Computed values

compound, space group, theory, DOS near E_F (about ±0.4 eV) [states/eV per atom]
monoclinic Co₄TiZr₃Ge₄, Pm, DFT-r2SCAN, 0.687